Computed values

With HSE, we obtain for Sr on Sc's site in cubic Sc2O3 [Ia-3] (on the 8a site with 6 O neighbours at a mean 2.12 Å) (remark: a lower state may be missing; not checked against measurements) a lowest charge state that is stable of -1 e. Calculations on Pb replacing Zn in ZnTe with r²SCAN+rVV10 with HSE06 band edges (remark: a further charge may be stable) yield a lowest charge state that is stable of 0.00 e. Calculations on interstitial W in BiSbTe3 [P2/m] (an ordered alloy) with r²SCAN+rVV10 with HSE06 band edges (remark: a lower state may be missing; a further charge may be stable; this method missed its lab check) yield a lowest charge state that is stable of 0.00 e. With DD-RSH-CAM, we obtain for K replacing Al in ordered AlSb0.125As0.875 [F-43m, cubic] (ordered alloy, 16e site, CN = 4 (As), mean bond 2.48 Å) a lowest charge state that is stable of -2 e. With HSE, we obtain for K replacing Cd in ordered Mg0.75Cd0.25Te [P-43m, cubic] (chemically ordered alloy) (remark: a lower state may be missing; a further charge may be stable; not checked against measurements) a lowest charge state that is stable of -1 e. Calculations on Pb replacing Mo in 2H-MoTe2 [P63/mmc, hexagonal] with HSE (remark: a charge may not be stable) yield a lowest charge state that is stable of -2 e. With HSE, we obtain for the Co interstitial in ζ-Nb2O5 (remark: a lower state may be missing; a further charge may be stable; this method missed its lab check) a lowest charge state that is stable of 0.00 e. Calculations on Ir replacing Ga in ordered Ga0.25Al0.75P [P-43m, cubic] (chemically ordered alloy) with HSE yield a lowest charge state that is stable of -1 e. With HSE, we obtain for the As interstitial in h-BN (remark: a lower state may be missing; a further charge may be stable; this method missed its lab check) a lowest charge state that is stable of -3 e. Calculations on the Pd interstitial in Al2MgO4 spinel [Fd-3m, cubic] with DD-RSH-CAM (remark: a further charge may be stable; a lower state may be missing; this method missed its lab check) yield a lowest charge state that is stable of -2 e. With r²SCAN+rVV10 with HSE06 band edges, we obtain for Co replacing Bi in rhombohedral Bi2Te3 (remark: a charge may not be stable; a further charge may be stable; this method missed its lab check) a lowest charge state that is stable of -2 e. Calculations on the Au interstitial in GeAsSe [Pnna, orthorhombic] with HSE (remark: a lower state may be missing; a charge may not be stable; a further charge may be stable; this method missed its lab check) yield a lowest charge state that is stable of -1 e. With DD-RSH-CAM, we obtain for Sn on In's site in InAl3As4 [P-43m] (an ordered alloy) (remark: a charge may not be stable; this method missed its lab check) a lowest charge state that is stable of -1 e. With r²SCAN with HSE06 band edges, we obtain for Ag replacing Y in yttrium aluminum garnet (Al5Y3O12) a lowest charge state that is stable of -2 e. With HSE, we obtain for Sn replacing P in ordered In0.25Al0.75P [P-43m, cubic] (chemically ordered alloy) (remark: not checked against measurements) a lowest charge state that is stable of -1 e. Calculations on Ir replacing Bi in orthorhombic Ta2Bi2SrO9 [Cmc21, orthorhombic] with r²SCAN with HSE06 band edges (remark: a further charge may be stable) yield a lowest charge state that is stable of -2 e. Calculations on P replacing Ta in LiNbO3-type TaLiO3 with r²SCAN with HSE06 band edges (remark: a further charge may be stable) yield a lowest charge state that is stable of -2 e. With DD-RSH-CAM, we obtain for the W interstitial in m-HfO2 (remark: a lower state may be missing; this method missed its lab check) a lowest charge state that is stable of -2 e. With HSE, we obtain for Pb replacing Cd in wurtzite CdSe [P63mc, hexagonal] (remark: a further charge may be stable) a lowest charge state that is stable of 0.00 e. With r²SCAN with HSE06 band edges, we obtain for interstitial Zn in Al7BN8 [Cm] (an ordered alloy) (remark: a lower state may be missing; the guest may have taken a host atom's site; a further charge may be stable) a lowest charge state that is stable of 0.00 e. Calculations on Er replacing Be in bromellite (BeO) with DD-RSH-CAM (remark: this method missed its lab check) yield a lowest charge state that is stable of -5 e. With HSE, we obtain for the Si interstitial in ordered Ga0.5Al0.5Sb [P-4m2, tetragonal] (chemically ordered alloy) (remark: a lower state may be missing; a charge may not be stable; this method missed its lab check) a lowest charge state that is stable of -1 e. With HSE, we obtain for Ru replacing Ti in rhombohedral TiBaO3 a lowest charge state that is stable of -2 e. With r²SCAN+rVV10 with HSE06 band edges, we obtain for Rh replacing Zn in ordered Mg0.5Zn0.5Se [P-4m2, tetragonal] (chemically ordered alloy) a lowest charge state that is stable of -1 e. Calculations on Mn on Ce's site in ceria (CeO2) [Fm-3m] with DD-RSH-CAM (remark: the carriers may be the host's own; a charge may not be stable; this method missed its lab check) yield a lowest charge state that is stable of -3 e. With r²SCAN+rVV10 with HSE06 band edges, we obtain for interstitial Pt in As2Se3 [C2/m] (remark: a lower state may be missing; a further charge may be stable; this method missed its lab check) a lowest charge state that is stable of -2 e. Calculations on Pb replacing Al in ordered Sc0.125Al0.875N [Cm, monoclinic] (atomically ordered alloy, substitution at the 2a Wyckoff site, 4 neighbouring N atoms, average site–N distance 1.91 Å) with DD-RSH-CAM (remark: a charge may not be stable; this method missed its lab check) yield a lowest charge state that is stable of -3 e. With HSE, we obtain for Ca replacing Zr in ordered Hf0.5Zr0.5O2 [P-1, triclinic] (chemically ordered alloy) a lowest charge state that is stable of -2 e. With DD-RSH-CAM, we obtain for Rh replacing Zn in ordered ZnSe0.25S0.75 [P-43m, cubic] (chemically ordered alloy) a lowest charge state that is stable of -1 e.